First-principles data

adatom-reconstructed clean Si(111)-2×2, reaction Sb(CH3)3(g) → Sb(CH3)2* + CH3* (dissociative adsorption; Sb(CH3)2 goes to the Si rest atom and CH3 to the Si adatom) at an adatom and the nearest rest atom (bare Si and bare Si), 1.54 nm² cell by HSE06-D3(BJ)//r²SCAN+rVV10 (remark: r2SCAN+rVV10 missed its lab check on barriers; a spin crossing wasn't calculated; the path was followed in a higher electronic state; the surface has already gained unpaired spins) → Ea (relative to the adsorbed state) 1.18 eV
dissociation of adsorbed SiCl3CH3 into adsorbed SiCl2CH3 and Cl on Ni/Si-terminated NiSi(010) (b < a < c setting) by optB88-vdW//rev-vdW-DF2 (remark: the same calculation in rev-vdW-DF2 missed its lab check) → activation energy from the adsorbed reactant 0.87 eV, apparent activation barrier, referenced to the gas-phase reactant 0.34 eV
an As vacancy near the interface of pseudomorphic In0.5Ga0.5P on GaAs(001), 4.9 Å into the GaAs from interface 1, at a site bonded to 4 Ga by HSE06 (remark: one site in one model; one charge is only metastable; this method missed its lab check) → (+2/+1) charge transition level above the VBM of In0.5Ga0.5P 0.10 eV, trap depth below the In0.5Ga0.5P conduction band edge, +2/+1 transition 1.66 eV
α-Al2O3 (R-3c), Ca on Al's site next to F on O's site, charge -1, spin 1/2, about C1 symmetry, nucleus: F with 1 Al at 1.72 Å and 1 Ca at 2.09 Å, part of the defect, 2.66 Å from the atom with the most spin by r²SCAN on HSE06 geometries (remark: this charge is never the stable one) → net spin within the atom's Voronoi cell 0.134 electrons
2H-aluminum nitride, iridium dopant on an aluminum site, charge +1, spin 1/2, about C1 symmetry, nucleus: Al with 4 N at 1.88 to 1.92 Å, 3.23 Å from the atom with the most spin by DD-PBE0 on HSE06 geometries (remark: the isotropic part lacks core polarization) → a_iso(²⁷Al) 10.8 MHz, ²⁷Al dipolar hyperfine coupling b (A∥ = a_iso + 2b) 0.92 MHz
wurtzite ZnO (P63mc), Re on Zn's site, in its lowest form at each charge by HSEsol (remark: not checked against measurements) → minimum eigenvalue of the elastic dipole tensor P(q = +2), electron chemical potential at the VBM (positive for a defect that expands the host) 6.9 eV, elastic dipole tensor, middle principal component, q = +2, EF at VBM, positive if the defect expands the lattice 10.6 eV, largest principal value of the elastic dipole tensor in charge state +2 with the Fermi level at the VBM (positive for lattice expansion) 17.5 eV
monoclinic ZrO2 (P21/c), Ni on Zr's site, charge +1, spin 1/2, about C1 symmetry, nucleus: Zr with 7 O at 2.04 to 2.42 Å, 2.42 Å from the atom with the most spin by DD-PBE0 on HSE06 geometries (remark: hardly checked against measurements for such a metal; a lower, rearranged state exists; the isotropic part lacks core polarization) → axial hyperfine parameter b of ⁹¹Zr (defined by A∥ = a + 2b) 0.25 MHz
Ge(111), with one Cl on each top Ge atom, recoil ejection of GeCl from the surface, kick along the outward normal to the group GeCl as a whole, which has 3 Ge-Ge bonds to the surface and whose Ge lies 2.16 Å below the highest atom, 1.25 nm² cell at 0 K, one trajectory after a recoil of 5.81 eV by r²SCAN molecular dynamics → maximum magnitude of the restoring force acting on the outgoing GeCl 3.27 eV/Å, vertical displacement of GeCl at maximum force 1.04 Å, angle between the GeCl velocity and the surface normal at the moment of escape 6 °, in-plane centre-of-mass kinetic energy of the GeCl group as it comes free 0.01 eV, ro-vibrational KE of GeCl upon detachment from the surface 0.03 eV, slab KE as the GeCl fragment clears the surface 0.93 eV